First-principles data

Formula  Symmetry  Case  Functional  Calculated band gap [eV]
ordered MgGeS<sub>1.5</sub>Se<sub>0.5</sub>  #12  same cell size and shape as Mg<sub>2</sub>Mn<sub>2</sub>S<sub>3</sub>Se  HSE06 hybrid DFT  0.70
CrPd2  P21/m  -1.2% biaxial strain in the (001) plane  PBEsol+DMFT  0.00